Calculated properties

Ti₅CN₄ (Immm) by PET-OMat-S (machine-learned potential) (remark: without LO-TO splitting) -> maximum zone-center phonon frequency (no LO-TO splitting) 636 1/cm
ordered Hf₀.₇₅Zr₀.₂₅N (Imm2) by DFT (PBEsol) -> average DOS within approximately ±0.4 eV of the Fermi level 0.239 states/eV per atom
beta-GaSe (P63/mmc), sheet, 1 layer by PBEsol+D3(BJ) -> cleavage energy Ecl 0.48 J/m2
Na₃LiAgCl₃Br₂ (Imm2) by DFT (PBEsol) -> average bond length from Li to its 6 closest atoms 2.756 Å
InGa₂Sb₃ (100) surface (I4̄m2), film thickness 4.4 Å by PBEsol+D3 -> electron affinity 3.80 eV
ordered Sb₂S₁.₅Te₁.₅, neutral S monovacancy (3-fold site) in a sheet, supercell of 20 atoms by DFT (PBE) -> ionization energy 4.84 eV
CoNiSi₄ (P4/mmm), neutral Co monovacancy, supercell of 24 atoms by DFT (PBE) -> average DOS within approximately ±0.4 eV of the Fermi level 0.266 states/eV per atom
NiFe (R-3m), (10-11) surface, 6.4 Å film by r2SCAN meta-GGA -> work function 4.57 eV
Pb3Ge2Si (P3m1), neutral Ge-on-Pb antisite (next to 1 Ge and 3 Si), 24-atom cell, from the pure elements by r2SCAN meta-GGA (remark: doubtful: it includes the strain energy of another functional's geometry) -> E_form -0.05 eV
ZnCdTe2 (P-4m2) by PBEsol+D3(BJ) -> energy relative to the composition-weighted average of ZnTe and CdTe in their F4̄3m forms 6.675 meV atom⁻¹
orthorhombic RuB₂, Mn dopant on a Ru site, 1 of 8 replaced by SevenNet-0 (machine-learned potential) -> substitutional energy 0.36 eV
LiFe₂ZnAs₂ (110) surface (Pmma), film thickness 7.7 Å by DFT (PBEsol) (remark: doubtful) -> avg. NN distance rNN 2.363 Å, film thickness (nucleus to nucleus) 6.987 Å, minimum distance between any two atoms 2.208 Å